DFT results

We ran B2GP-PLYP-D3(BJ)//ωB97X-D3(BJ) on the gas-phase ion-pair formation e⁻ + MoCl2(NCMe)2 → MoCl(NCMe)2⁺ (rearranged) + Cl⁻ + e⁻ (NCMe: acetonitrile) (remark: not checked against measurements) and found that its thermochemical threshold energy at 0 K is 6.15 eV.